Compound; Space group; Functional; Result
cubic lutetium iron oxide Lu2Fe2O7; Fd-3m, No. 227; r2SCAN+U; "absorptive part of the interband relative permittivity at 0.5 eV 7.3; absorptive part of the interband relative permittivity at 0.75 eV 11; absorptive part of the interband relative permittivity at 1 eV 10; absorptive part of the interband relative permittivity at 1.25 eV 6.7; absorptive part of the interband relative permittivity at 1.5 eV 4.2; absorptive part of the interband relative permittivity at 2 eV 2.8"
tetragonal La2ScPd4Sn3 intermetallic; P-4m2, No. 115; DFT (r2SCAN); "absorptive part of the interband relative permittivity at 3 eV 9.5; absorptive part of the interband relative permittivity at 5 eV 7.0"